{"formula": "Mo8Nb2V", "sg": "#1", "xc": "r²SCAN", "interband contribution to ε_2 at 0.5 eV": 52, "interband contribution to ε_2 at 0.75 eV": 39, "interband contribution to ε_2 at 1 eV": 41, "interband contribution to ε_2 at 1.25 eV": 38, "interband contribution to ε_2 at 1.5 eV": 34, "interband contribution to ε_2 at 2 eV": 28}
{"formula": "GaNb5Sn2", "sg": "#140", "xc": "r²SCAN", "Sn 5s PDOS per atom integrated over occupied states": 1.2, "occupied Sn 5s band centre relative to E_F [eV]": -8.37, "Sn 5p PDOS per atom integrated over occupied states": 2.8, "occupied Sn 5p band centre relative to E_F [eV]": -3.27}
{"formula": "Al10O19Si2", "sg": "#36", "xc": "r²SCAN", "44 component of the elastic stiffness tensor in Voigt notation [GPa]": 74.3, "55 component of the elastic stiffness tensor in Voigt notation [GPa]": 104, "66 component of the elastic stiffness tensor in Voigt notation [GPa]": 84.5}
{"formula": "Hf4MgZr5", "sg": "#123", "xc": "r²SCAN", "E_form [eV atom⁻¹]": 0.0}
{"formula": "CaNiSi2", "sg": "#166", "xc": "r²SCAN", "unscreened free-carrier plasma energy ħω_p [eV]": 4.83, "smallest principal Drude plasma energy ħω_p [eV]": 3.77, "lowest bulk plasmon energy [eV]": 15.68, "solar absorptance at zero transmittance [%]": 52, "luminous transmittance of a 10 nm thick film [%]": 43, "width of the photon-energy range with hyperbolic dispersion [eV]": 0.00}
{"formula": "Fe3In2S2", "sg": "#166", "xc": "r²SCAN", "reflectivity at 450 nm [%]": 40, "reflectivity at 550 nm [%]": 44, "reflectivity at 633 nm [%]": 45, "reflectivity at 650 nm [%]": 46}
{"formula": "HfO9Sr3V2", "sg": "#5", "xc": "r²SCAN+U", "largest spin magnetic moment in an atom-centered sphere [Bohr magnetons]": 0.75, "relative energy of the lowest-lying non-altermagnetic spin structure (lowest altermagnet taken as zero) [meV per magnetic atom]": -26}
{"formula": "CeN6Na3Np2", "sg": "#12", "xc": "r²SCAN", "mean Bader basin volume V_Bader of Na [Å³]": 9.1, "mean Bader basin volume V_Bader of Ce [Å³]": 17.4, "mean Bader basin volume V_Bader of Np [Å³]": 16.3, "mean Bader basin volume V_Bader of N [Å³]": 17.2}
{"formula": "MnHf3Se6", "sg": "R-3", "xc": "r²SCAN", "mean atomic volume [Å^3/atom]": 23}
{"formula": "Al2Mg2Y", "sg": "#139", "xc": "r²SCAN", "ħω_p [eV]": 4.40, "Fermi velocity v_F (rms) [×10⁵ m/s]": 7.29, "ρλ [×10⁻¹⁶ Ω m²]": 19.7, "minimum plasma frequency [eV]": 4.36, "maximum plasma energy ħω_p [eV]": 4.42, "product of resistivity and electron mean free path along the most favourable axis [×10⁻¹⁶ Ω m²]": 18.9}
{"formula": "ordered Mg0.75Hg0.25Se", "sg": "#31", "xc": "r²SCAN+rVV10", "electron mass parallel to the a-axis [m_0]": 0.20, "electron effective mass along [001] [m_0]": 0.21, "b-axis electron effective mass [m_0]": 0.25}
{"formula": "magnesium indium telluride (MgIn2Te4)", "sg": "#121", "xc": "r²SCAN+rVV10 shifted to the HSE06 gap", "zero-frequency electronic refractive index": 2.78, "optical dielectric constant": 7.72, "index of refraction n for 589 nm light": 3.22, "double refraction at long wavelengths": 0.039, "Δn at 589 nm": 0.150, "E_onset (direct absorption, α = 1/μm) [eV]": 1.59}
{"formula": "Cs3PuS8Y3", "sg": "#166", "xc": "r²SCAN+rVV10", "absolute difference between majority- and minority-spin VBM energies [eV]": 0.45, "opposite-spin conduction band edge above the CBM [eV]": 1.14}
{"formula": "Na2Po6U3", "sg": "#12", "xc": "r²SCAN+rVV10", "net spin moment [μ_B/atom]": 0.7}
{"formula": "Br2O11Te6", "sg": "#63", "xc": "r²SCAN+rVV10", "mean Bader basin volume V_Bader of Te [Å³]": 16.2, "mean Bader basin volume V_Bader of Br [Å³]": 32.2, "mean Bader basin volume V_Bader of O [Å³]": 14.0}
{"formula": "La4GeAsI2", "sg": "P2/m", "xc": "r²SCAN+rVV10", "electric field gradient V_zz at Ge [×10²¹ V/m²]": 2.78, "Ge quadrupolar asymmetry parameter η_Q": 0.14, "magnitude of e²qQ/h at the Ge site [MHz]": 13.2, "highest ν_NQR(Ge) [MHz]": 2.19, "electric field gradient V_zz at As [×10²¹ V/m²]": 3.10, "As quadrupolar asymmetry parameter η_Q": 0.18}
{"formula": "CuS3Zr", "sg": "#11", "xc": "r²SCAN", "electron effective mass for density of states calculations [m_0]": 4.0, "N_c at 300 K [cm⁻³]": 2e+20, "separation between the lowest conduction band and the next one of the same spin [eV]": 0.02, "effective mass of holes [m_0]": 0.80, "valence band DOS mass [m_0]": 2.3, "N_v at 300 K [cm⁻³]": 8.9e+19}
{"formula": "La4BiAsTe2", "sg": "P2/m", "xc": "r²SCAN+rVV10", "reflectivity at 450 nm [%]": 32, "reflectivity at 550 nm [%]": 30, "reflectivity at 633 nm [%]": 28, "reflectivity at 650 nm [%]": 27}
{"formula": "YCrIrO6", "sg": "P-31c", "xc": "r²SCAN+U", "E_hull [meV per atom]": 46, "density [g/cm³]": 6.57, "formation energy with SOC [eV atom⁻¹]": -2.178}
{"formula": "C12H22N4", "sg": "#2", "xc": "r²SCAN+rVV10", "energy spacing of the two uppermost valence bands [eV]": 0.92}
{"formula": "Cr2Ni3O8", "sg": "#20", "xc": "r²SCAN+U shifted to the HSE06 gap", "zero-frequency electronic refractive index": 2.50, "optical dielectric constant": 6.24, "index of refraction n for 589 nm light": 3.27, "double refraction at long wavelengths": 0.093, "Δn at 589 nm": 0.757, "E_onset (direct absorption, α = 1/μm) [eV]": 1.90}
{"formula": "CrS3Si", "sg": "#148", "xc": "r²SCAN+rVV10", "11 component of the elastic stiffness tensor in Voigt notation [GPa]": 160, "12 component of the elastic stiffness tensor in Voigt notation [GPa]": 37.1, "13 component of the elastic stiffness tensor in Voigt notation [GPa]": 12.5, "33 component of the elastic stiffness tensor in Voigt notation [GPa]": 37.6, "44 component of the elastic stiffness tensor in Voigt notation [GPa]": 9.2, "14 component of the elastic stiffness tensor in Voigt notation [GPa]": 0.0}
{"formula": "In2La6RhRu", "sg": "#148", "xc": "r²SCAN", "electric field gradient V_zz at La [×10²¹ V/m²]": 7.78, "La quadrupolar asymmetry parameter η_Q": 0.37, "magnitude of e²qQ/h at the La site [MHz]": 38.7, "highest ν_NQR(La) [MHz]": 8.18, "electric field gradient V_zz at Ru [×10²¹ V/m²]": 0.92, "Ru quadrupolar asymmetry parameter η_Q": 0.00}
{"formula": "PPtZr", "sg": "#187", "xc": "r²SCAN", "interband contribution to ε_2 at 3 eV": 16, "interband contribution to ε_2 at 5 eV": 9.7}
{"formula": "Pd3Sb4Sr2Y", "sg": "#115", "xc": "r²SCAN+rVV10", "Y 4d PDOS per atom integrated over occupied states": 2.1, "occupied Y 4d band centre relative to E_F [eV]": -2.17, "Pd 4d PDOS per atom integrated over occupied states": 9.4, "occupied Pd 4d band centre relative to E_F [eV]": -3.04, "Sb 5s PDOS per atom integrated over occupied states": 1.7, "occupied Sb 5s band centre relative to E_F [eV]": -9.47}
{"formula": "C2H3ClOS", "sg": "#62", "xc": "r²SCAN+rVV10", "C 2p PDOS per atom integrated over occupied states": 2.6, "mean energy of the filled carbon 2p states measured from the valence band edge [eV]": -4.84, "H 1s PDOS per atom integrated over occupied states": 0.7, "mean energy of the filled hydrogen 1s states measured from the valence band edge [eV]": -5.55, "O 2p PDOS per atom integrated over occupied states": 4.5, "mean energy of the filled oxygen 2p states measured from the valence band edge [eV]": -3.86}
{"formula": "Ti2BiS", "sg": "R3m", "xc": "r²SCAN", "unscreened free-carrier plasma energy ħω_p [eV]": 3.78, "lowest bulk plasmon energy [eV]": 18.89, "−ε_1/ε_2 at 633 nm": 0.16, "solar absorptance at zero transmittance [%]": 43, "luminous transmittance of a 10 nm thick film [%]": 25, "width of the photon-energy range with hyperbolic dispersion [eV]": 0.00}
{"formula": "Bi2S4Sr3Te2", "sg": "#166", "xc": "r²SCAN+rVV10", "conduction-band effective mass [m_0]": 0.26}
{"formula": "cesium hexafluoroantimonate (CsSbF6)", "sg": "#148", "xc": "r²SCAN", "E_hull [meV per atom]": 0.0, "cohesive energy [eV atom⁻¹]": 3.86, "density [g/cm³]": 4.24, "formation energy with SOC [eV atom⁻¹]": -2.796}
{"formula": "Mg3RhSn2", "sg": "#71", "xc": "r²SCAN", "interband contribution to ε_2 at 0.5 eV": 38, "interband contribution to ε_2 at 0.75 eV": 32, "interband contribution to ε_2 at 1 eV": 25, "interband contribution to ε_2 at 1.25 eV": 22, "interband contribution to ε_2 at 1.5 eV": 16, "interband contribution to ε_2 at 2 eV": 15}
{"formula": "AgRhZr4", "sg": "#65", "xc": "r²SCAN", "real part of the dielectric constant at a wavelength of 633 nm": -4.7, "dielectric loss factor ε″ at 633 nm wavelength": 29}
{"formula": "K3AuSn4", "sg": "Pmmn", "xc": "r²SCAN", "shear elastic modulus [GPa]": 8.4, "Young's modulus of elasticity [GPa]": 21.6, "negative ratio of transverse to axial strain": 0.29, "density [g/cm³]": 4.51, "bulk modulus B [GPa]": 15.7, "universal anisotropic index": 2.1}